Calculated properties

At the r2SCAN+rVV10 level, HF on the mono-H-terminated diamond(100)-(2×1) surface, one H per dimer atom (undissociated, 0.99 molecules/nm²) shows a surface deformation energy of 0.01 eV, an E_def(adsorbate) of 0.01 eV, an interaction energy of the strained adsorbate and surface in the distortion/interaction analysis of -0.16 eV, an E_c^nl contribution to E_ads of -0.06 eV, a change in zero-point energy upon adsorption of 0.02 eV and a harmonic wavenumber of the highest-frequency adsorbate mode of 3968 cm-1. At the r2SCAN+rVV10 level, acetylacetone (enol) adsorbed on bare NiSi(010), in the setting Pnma, whose b is the shortest axis (undissociated, 0.89 molecules/nm²) (remark: the thin slab distorts; the surface is metastable, as it has a lower form) shows a surface deformation energy of 0.50 eV, an E_def(adsorbate) of 3.22 eV, an interaction energy of the strained adsorbate and surface in the distortion/interaction analysis of -6.19 eV and an E_c^nl contribution to E_ads of -0.62 eV. At the r2SCAN+rVV10 level, SiH3(NiPr2) adsorbed on Si(100)-(2×1), with one Cl on each dimer atom (coverage 0.85 per nm², intact) shows a surface deformation energy of 0.00 eV, an E_def(adsorbate) of 0.00 eV, an interaction energy of the strained adsorbate and surface in the distortion/interaction analysis of -0.42 eV and an E_c^nl contribution to E_ads of -0.32 eV. At the r2SCAN+rVV10 level, F adatom on a bare IrO2(110) slab (coverage of 0.83 × 10¹⁴ cm⁻²) (remark: the thin slab distorts) shows a surface deformation energy of 0.14 eV, an interaction energy of the strained adsorbate and surface in the distortion/interaction analysis of -4.42 eV, an E_c^nl contribution to E_ads of -0.09 eV, a change in zero-point energy upon adsorption of 0.06 eV and a harmonic wavenumber of the highest-frequency adsorbate mode of 592 cm-1. At the r2SCAN+rVV10 level, NH3 adsorbate on the (110) face of fluorinated rutile SnO2, 4.7 terminal F/nm² and 4.7 bridging F/nm² (undissociated, 0.78 molecules/nm²) shows a surface deformation energy of 1.08 eV, an E_def(adsorbate) of 0.01 eV, an interaction energy of the strained adsorbate and surface in the distortion/interaction analysis of -2.33 eV, an E_c^nl contribution to E_ads of -0.18 eV, a change in zero-point energy upon adsorption of 0.16 eV and a harmonic wavenumber of the highest-frequency adsorbate mode of 3545 cm-1. According to r2SCAN+rVV10, ZnEt2 adsorbed on bare α-MoO3(010) (undissociated, 0.77 molecules/nm²) (remark: the program warned about an electronic state; the gap nearly closes, so it's sensitive to the cell and method; at best metastable, as a reacted form is lower in r2SCAN+rVV10) has a surface deformation energy of 0.55 eV, an E_def(adsorbate) of 1.33 eV, an interaction energy of the strained adsorbate and surface in the distortion/interaction analysis of -2.84 eV and an E_c^nl contribution to E_ads of -0.35 eV. At the r2SCAN+rVV10 level, CH3F/Ru(0001), clean surface (undissociated, 0.99 molecules/nm²) shows a surface deformation energy of 0.02 eV, an E_def(adsorbate) of 0.01 eV, an interaction energy of the strained adsorbate and surface in the distortion/interaction analysis of -0.45 eV, an E_c^nl contribution to E_ads of -0.20 eV, a change in zero-point energy upon adsorption of 0.02 eV and a harmonic wavenumber of the highest-frequency adsorbate mode of 3145 cm-1. According to r2SCAN+rVV10, N2H4 adsorbate on non-crystalline Al2O3 with an areal density of 7.2 OH groups per nm² (undissociated, 0.90 molecules/nm²) (remark: one small patch, and a learned potential made the glass; the surface is metastable, as it has a lower form) has a surface deformation energy of 0.39 eV, an E_def(adsorbate) of 0.01 eV, an interaction energy of the strained adsorbate and surface in the distortion/interaction analysis of -1.91 eV, an E_c^nl contribution to E_ads of -0.19 eV, a change in zero-point energy upon adsorption of 0.11 eV and a harmonic wavenumber of the highest-frequency adsorbate mode of 3537 cm-1. According to r2SCAN+rVV10, fluorine adatom on a clean copper (111) surface (coverage of 1.14 × 10¹⁴ cm⁻²) has a surface deformation energy of 0.09 eV, an interaction energy of the strained adsorbate and surface in the distortion/interaction analysis of -4.14 eV, an E_c^nl contribution to E_ads of -0.08 eV, a change in zero-point energy upon adsorption of 0.04 eV and a harmonic wavenumber of the highest-frequency adsorbate mode of 373 cm-1. According to r2SCAN+rVV10, NF3 on hydroxylated bixbyite Y2O3(111) with 3.1 bridging OH per nm² (undissociated, 0.52 molecules/nm²) (remark: at best metastable, as a reacted form is lower in r2SCAN+rVV10) has a surface deformation energy of 0.01 eV, an E_def(adsorbate) of 0.00 eV, an interaction energy of the strained adsorbate and surface in the distortion/interaction analysis of -0.46 eV, an E_c^nl contribution to E_ads of -0.21 eV, a change in zero-point energy upon adsorption of 0.02 eV and a harmonic wavenumber of the highest-frequency adsorbate mode of 1035 cm-1. According to r2SCAN+rVV10, Sn(NMe2)4 adsorbed on bare InP(110) (undissociated, 0.68 molecules/nm²) (remark: partly dissociated, with a bond stretched by over 18%; at best metastable, as a reacted form is lower in r2SCAN+rVV10) has a surface deformation energy of 0.76 eV, an E_def(adsorbate) of 2.15 eV, an interaction energy of the strained adsorbate and surface in the distortion/interaction analysis of -5.20 eV and an E_c^nl contribution to E_ads of -0.84 eV. At the r2SCAN+rVV10 level, CF4 adsorbed on a bare Si0.5Ge0.5(100) slab, p(2×2), dimers buckled (undissociated, 0.82 molecules/nm²) (remark: one random arrangement of the alloy) shows a surface deformation energy of 0.00 eV, an E_def(adsorbate) of 0.00 eV, an interaction energy of the strained adsorbate and surface in the distortion/interaction analysis of -0.23 eV, an E_c^nl contribution to E_ads of -0.16 eV, a change in zero-point energy upon adsorption of 0.01 eV and a harmonic wavenumber of the highest-frequency adsorbate mode of 1248 cm-1. At the r2SCAN+rVV10 level, HCOOH adsorbed on α-cristobalite SiO2(101) with 4.9 F per nm² (coverage 0.61 per nm², intact) shows a surface deformation energy of 0.05 eV, an E_def(adsorbate) of 0.01 eV, an interaction energy of the strained adsorbate and surface in the distortion/interaction analysis of -0.53 eV, an E_c^nl contribution to E_ads of -0.16 eV, a change in zero-point energy upon adsorption of 0.04 eV and a harmonic wavenumber of the highest-frequency adsorbate mode of 3648 cm-1. At the r2SCAN+rVV10 level, dimethylaluminum chloride on clean Pd(111) (undissociated, 0.95 molecules/nm²) (remark: partly dissociated, with a bond stretched by over 18%) shows a surface deformation energy of 0.10 eV, an E_def(adsorbate) of 2.36 eV, an interaction energy of the strained adsorbate and surface in the distortion/interaction analysis of -4.71 eV and an E_c^nl contribution to E_ads of -0.55 eV. According to r2SCAN+rVV10, NEt3 adsorbed on TiN(111), with a full layer of O in the places of the next N, and H on one O in three (undissociated, 1.08 molecules/nm²) (remark: an idealized termination; at best metastable, as a reacted form is lower in r2SCAN+rVV10) has a surface deformation energy of 0.01 eV, an E_def(adsorbate) of 0.04 eV, an interaction energy of the strained adsorbate and surface in the distortion/interaction analysis of -0.70 eV and an E_c^nl contribution to E_ads of -0.46 eV. According to r2SCAN+rVV10, AlMe3 adsorbed on hydroxylated hexagonal La2O3(0001), with 10.0 OH per nm² (undissociated, 0.83 molecules/nm²) (remark: one of several forms of this termination; the surface is metastable, as it has a lower form; a bond of the surface opens) has a surface deformation energy of 0.86 eV, an E_def(adsorbate) of 0.96 eV, an interaction energy of the strained adsorbate and surface in the distortion/interaction analysis of -4.15 eV and an E_c^nl contribution to E_ads of -0.44 eV. At the r2SCAN+rVV10 level, O2 over fluorinated c-In2O3(111) (bixbyite, 3.4 F_br per nm²) (undissociated, 0.56 molecules/nm²) shows a surface deformation energy of 0.00 eV, an E_def(adsorbate) of 0.00 eV, an interaction energy of the strained adsorbate and surface in the distortion/interaction analysis of -0.25 eV, an E_c^nl contribution to E_ads of -0.13 eV, a change in zero-point energy upon adsorption of 0.02 eV and a harmonic wavenumber of the highest-frequency adsorbate mode of 1601 cm-1. At the r2SCAN+rVV10 level, AlEt3 adsorbed on fluorinated monoclinic ZrO2(-111), with 18.0 F per nm² (undissociated, 0.75 molecules/nm²) (remark: partly dissociated, with a bond stretched by over 18%; the surface is metastable, as it has a lower form; a bond of the surface opens) shows a surface deformation energy of 1.96 eV, an E_def(adsorbate) of 2.92 eV, an interaction energy of the strained adsorbate and surface in the distortion/interaction analysis of -6.16 eV and an E_c^nl contribution to E_ads of -0.65 eV. According to r2SCAN+rVV10, In(acac)3 adsorbed on hydroxylated β-Ga2O3(010), with 5.8 terminal OH and 5.8 bridging OH per nm² (undissociated, 0.49 molecules/nm²) (remark: partly dissociated, with a bond stretched by over 18%) has a surface deformation energy of 1.52 eV, an E_def(adsorbate) of 1.89 eV, an interaction energy of the strained adsorbate and surface in the distortion/interaction analysis of -5.22 eV and an E_c^nl contribution to E_ads of -1.19 eV. At the r2SCAN+rVV10 level, SiMe4 adsorbed on bare Ti(0001) (undissociated, 0.84 molecules/nm²) (remark: the slab's magnetism is unchecked; the slab's magnetism is probably much exaggerated) shows a surface deformation energy of 0.06 eV, an E_def(adsorbate) of 0.03 eV, an interaction energy of the strained adsorbate and surface in the distortion/interaction analysis of -0.49 eV and an E_c^nl contribution to E_ads of -0.31 eV. At the r2SCAN+rVV10 level, SiMe4 adsorbed on W(110), with half a layer of O in threefold hollows (2×1) (undissociated, 0.88 molecules/nm²) shows a surface deformation energy of 0.00 eV, an E_def(adsorbate) of 0.01 eV, an interaction energy of the strained adsorbate and surface in the distortion/interaction analysis of -0.51 eV and an E_c^nl contribution to E_ads of -0.39 eV. At the r2SCAN+rVV10 level, SiHMe3 adsorbed on a free monolayer of MoS2 (undissociated, 0.72 molecules/nm²) shows a surface deformation energy of 0.00 eV, an E_def(adsorbate) of 0.00 eV, an interaction energy of the strained adsorbate and surface in the distortion/interaction analysis of -0.32 eV and an E_c^nl contribution to E_ads of -0.26 eV. According to r2SCAN+rVV10, H2S adsorbate on the (110) face of fluorinated rutile GeO2, 5.6 terminal F/nm² and 5.6 bridging F/nm² (undissociated, 0.93 molecules/nm²) has a surface deformation energy of 0.01 eV, an E_def(adsorbate) of 0.00 eV, an interaction energy of the strained adsorbate and surface in the distortion/interaction analysis of -0.32 eV, an E_c^nl contribution to E_ads of -0.13 eV, a change in zero-point energy upon adsorption of 0.04 eV and a harmonic wavenumber of the highest-frequency adsorbate mode of 2701 cm-1. At the r2SCAN+rVV10 level, SiMe3(NHSiMe3) adsorbed on bare monoclinic HfO2(-111) (coverage 0.76 per nm², intact) (remark: at best metastable, as a reacted form is lower in r2SCAN+rVV10) shows a surface deformation energy of 0.31 eV, an E_def(adsorbate) of 0.58 eV, an interaction energy of the strained adsorbate and surface in the distortion/interaction analysis of -2.38 eV and an E_c^nl contribution to E_ads of -0.80 eV. At the r2SCAN+rVV10 level, AlMe2Cl adsorbed on bare C54-TiSi2(001) (undissociated, 0.64 molecules/nm²) (remark: the thin slab distorts; the surface is metastable, as it has a lower form; at best metastable, as a reacted form is lower in r2SCAN+rVV10) shows a surface deformation energy of 0.31 eV, an E_def(adsorbate) of 1.19 eV, an interaction energy of the strained adsorbate and surface in the distortion/interaction analysis of -3.70 eV and an E_c^nl contribution to E_ads of -0.41 eV. According to r2SCAN+rVV10, WOCl4 on clean Ge(100)-p(2×2) with buckled dimers (undissociated, 0.78 molecules/nm²) (remark: at best metastable, as a reacted form is lower in r2SCAN+rVV10) has a surface deformation energy of 0.51 eV, an E_def(adsorbate) of 1.85 eV, an interaction energy of the strained adsorbate and surface in the distortion/interaction analysis of -3.90 eV, an E_c^nl contribution to E_ads of -0.51 eV, a change in zero-point energy upon adsorption of 0.00 eV and a harmonic wavenumber of the highest-frequency adsorbate mode of 962 cm-1. At the r2SCAN+rVV10 level, SiH3 adsorbed at the hydroxylated (001) surface of anatase TiO2, with a terminal OH density of 4.7 nm⁻² (undissociated, 0.78 molecules/nm²) (remark: a self-trapped state could be lower; the gap nearly closes, so it's sensitive to the cell and method; the real surface's reconstruction is left out; a bond of the surface opens) shows a surface deformation energy of 1.64 eV, an E_def(adsorbate) of 0.00 eV, an interaction energy of the strained adsorbate and surface in the distortion/interaction analysis of -4.25 eV, an E_c^nl contribution to E_ads of -0.16 eV, a change in zero-point energy upon adsorption of 0.15 eV and a harmonic wavenumber of the highest-frequency adsorbate mode of 2254 cm-1. At the r2SCAN+rVV10 level, C2H6 adsorbed on bare NiAl(110) (coverage 1.08 per nm², intact) shows a surface deformation energy of 0.00 eV, an E_def(adsorbate) of 0.00 eV, an interaction energy of the strained adsorbate and surface in the distortion/interaction analysis of -0.21 eV and an E_c^nl contribution to E_ads of -0.15 eV. At the r2SCAN+rVV10 level, AlCl3 adsorbed on bare wurtzite ZnO(10-10) (coverage 0.75 per nm², intact) shows a surface deformation energy of 1.99 eV, an E_def(adsorbate) of 2.49 eV, an interaction energy of the strained adsorbate and surface in the distortion/interaction analysis of -8.23 eV, an E_c^nl contribution to E_ads of -0.45 eV, a change in zero-point energy upon adsorption of 0.04 eV and a harmonic wavenumber of the highest-frequency adsorbate mode of 546 cm-1. At the r2SCAN+rVV10 level, AlMe3 adsorbed on β-Si3N4(0001) with 6.0 Si-H and 6.0 NH per nm² (undissociated, 0.67 molecules/nm²) shows a surface deformation energy of 0.24 eV, an E_def(adsorbate) of 0.41 eV, an interaction energy of the strained adsorbate and surface in the distortion/interaction analysis of -1.64 eV and an E_c^nl contribution to E_ads of -0.34 eV. According to r2SCAN+rVV10, WF6 adsorbed on θ-TaN(0001), with a full layer of NH in the places of the next N (coverage 1.12 per nm², intact) (remark: the program warned about an electronic state; an idealized termination) has a surface deformation energy of 0.03 eV, an E_def(adsorbate) of 0.21 eV, an interaction energy of the strained adsorbate and surface in the distortion/interaction analysis of -1.24 eV and an E_c^nl contribution to E_ads of -0.26 eV.